Computed values

According to r²SCAN, the monoclinic NaLi3Rh2O6 (001) surface (C2/m) has a surface energy of 0.92 J m⁻².

At the r²SCAN level, orthorhombic LiTiO(AsO4) (Pnma) shows a formation energy of -2.34 eV/atom.

According to RPA, on RPBE's structures, the (10-14) surface of ScTiN2 (R-3m) (sites: 2) has an E_ads(H) from the RPA of 0.50 eV.

At the r²SCAN level, rhombohedral Na2Th8(CN2)5N8 (R-3m) shows a D_calc of 6.89 g/cm³.

According to r²SCAN, ScZr2Ge3 (Cmcm) has an average energy of a set of vacancies of 1.70 eV.

According to r2SCAN+rVV10, monoclinic RbAuSe3 (C2/c) has a shear modulus of elasticity of 7 GPa and a modulus of elasticity of 19 GPa.

At the r2SCAN+rVV10 level, monoclinic LiCuCdSiSe4 (Pc) shows a formation energy of -0.70 eV/atom.

At the r²SCAN level, triclinic KHg4Ga5Se6S6 (P1) shows a formation energy of -0.66 eV/atom.

At the optB86b-vdW level, cubic MoF6 (Im-3m) shows a magnetization M of 0.00 Bohr magnetons per atom.

At the r²SCAN level, tetragonal Mg3Be4CdH16 (P-4) shows a D_calc of 1.53 g/cm³ and a cohesive energy of the solid of 2.54 eV/atom.

According to r2SCAN+rVV10, cubic Cd27Te19Se8 (F-43m) has a formation energy of -0.52 eV/atom.

At the r²SCAN level, orthorhombic Mn2Co3Al (Cmmm) shows an rms Fermi velocity of 3.61 10⁵ m/s, a plasma frequency along the a axis of 3.70 eV, a plasma frequency ωp along b of 2.34 eV and a plasma frequency along the c axis of 3.62 eV.